Task: estimate the RPBE on r²SCAN geometries result for iron diffusion via vacancies in cubic tungsten (Pm-3n) (substitutional on the W site, paired with V_W).
Answer: magnetic moment of Fe (at the transition state) 1.76 μB

Q: What does GGA-PBEsol give for Ni at the Σ7(321)[-111] symmetric tilt GB in bcc Mo (1.08 solutes per nm² of boundary) (remark: the same calculation in r2SCAN missed its lab check)?
A: The segregation energy from its most stable site in bulk Mo (negative if bound) (most stable site) is -1.29 eV.

Task: estimate the HSE06+D3(BJ)//r²SCAN+rVV10 result for a 2-atom rhenium nucleus on the clean AlN(10-10) surface (adsorbed without reacting with the surface) (remark: the same calculation in r2SCAN+rVV10 missed its lab check).
Answer: energy of the heaped or upright form less the flat-lying form 1.42 eV

Task: estimate the r²SCAN result for CdSe (F-43m) (in shear on (111) along [1-10], other stresses relaxed).
Answer: stiffness of the softest long-wavelength acoustic wave (at 31.5% shear strain) 1.4 GPa

Task: estimate the r²SCAN result for an O atom (bonded to 4 In; 2.27 Å from the defect) at an O vacancy (charge +2; the missing O was bonded to 3 In; nearest metals In at 2.1 Å, In at 2.3 Å, In at 2.4 Å, In at 3.0 Å and In at 3.2 Å) in amorphous 5:1:6 indium-gallium-zinc oxide (remark: such values missed their lab check; a learned potential made the glass; the sign means little, as η is near 1).
Answer: quadrupole coupling C_Q of ¹⁷O 1.62 MHz and field-gradient asymmetry η 0.92

Task: estimate the HSE06 ΔSCF on r²SCAN+rVV10 geometries result for a Cl atom (bonded to Ta, and to Hf of the surface; Cl-Ta 2.40 Å, Cl-surface Hf 2.85 Å) of intact adsorbed TaCl5 on bare (001) surface of monoclinic HfO2 (surface coverage 0.95 nm⁻²) (remark: its lab check passed, but had no case like this; the surface is metastable, as it has a lower form; at best metastable, as a reacted form is lower).
Answer: core-level Cl 2p3/2 binding energy (from the vacuum level of the adsorbate-free surface, calibrated to one measured line) 204.85 eV

Q: What does one-shot HSE06 on r²SCAN+rVV10 orbitals and geometries give for a free-standing (010) film of 4 cation layers cut from polar orthorhombic (Pca21) ZrO2 (polar axis c, with 2 H2O taken up on each face per 27 Å² cell) (remark: the same calculation in r2SCAN+rVV10 missed its lab check; the bare film is only metastable; it may have no barrier to the lower form; only metastable)?
A: The energy change from the bare film (per H2O taken up, negative if favorable) is -1.493 eV.

Q: What does RPBE give for a single Co adatom on Ag(111) with both in-plane lattice constants reduced by 3% (remark: the same calculation in r2SCAN+rVV10 missed its lab check on metal adatoms)?
A: The adsorption energy from the free atom (negative if bound) is -1.760 eV.

Task: estimate the r²SCAN ΔSCF on r²SCAN+rVV10 geometries result for a surface Ga atom (bonded to H and 3 N; 0.2 Å above the adsorbate-free surface's top heavy atom) beside reacted SiH4 (split into SiH3 (on N) and H (on Ga)) on bare GaN(10-10) (coverage 1.01 per nm²) (remark: its lab check passed, but had no case like this; its calibration, in a metal, may not carry over; other products may be lower).
Answer: core-level Ga 2p3/2 binding energy (from the vacuum level of the adsorbate-free surface, calibrated to one measured line) 1122.02 eV

Task: estimate the r²SCAN result for rhodium diffusion via vacancies in orthorhombic molybdenum mononitride (Pnma) (Mo-site substitution plus Mo vacancy, b < c < a cell convention).
Answer: Bader charge of Rh (in the lowest state) 0.66 e, magnetic moment of Rh (in the lowest state) 0 μB, relaxation volume (in the lowest state) -4.6 Å³ and shortest Rh-N distance (in the lowest state) 2.05 Å

Q: What does r²SCAN give for chromium at the germanium position in argutite (germanium dioxide) (M_tot = 1 μ_B at q = +1, M_tot = 2 μ_B at q = 0) (remark: one charge would lose its carrier to a band)?
A: The mass-weighted displacement ΔQ between the charge states (+1/0) is 0.82 amu^½ Å and the largest displacement of an atom between the charge states (+1/0) is 0.05 Å.

Q: What does a mean-field microkinetic model on r²SCAN+rVV10//rev-vdW-DF2 (worse than guessing on published processes) give for the Ir(CH2CHCHCH2)Cp/O3 thermal ALD process for Ir on Ir(100) (doses: 10 Pa for 2 s then 100 Pa for 10 s, with 5 s purges) (remark: this model missed its lab check; depends on steps whose barriers are unknown; the model has no sink for the precursor's carbon, so any that stays limits growth; self-limited growth, with solid IrO2 favoured)?
A: The net Ir growth per cycle (100 °C) is 1.7 atoms/nm².